With r²SCAN+U+rVV10, we obtain for K2MnSnI6 [R-3] an unsigned quadrupole coupling constant (QCC) of I of 534 MHz and a highest I NQR frequency of 159 MHz.

With r²SCAN+rVV10, we obtain for RbErS2 [R-3m] an unsigned quadrupole coupling constant (QCC) of S of 0.291 MHz and a highest S NQR frequency of 0.145 MHz.